RPBE-D3//r2SCAN+rVV10 predicts that HCl on a fluorinated bixbyite In2O3(111) slab with 10.1 surface F per nm² (adsorbed as the whole molecule, 0.56 per square nanometre) (remark: not checked against measurements; one of several forms of this termination; at best metastable, as a reacted form is lower in r2SCAN+rVV10) has an adsorption energy E_ads (negative = exothermic) of -0.32 eV.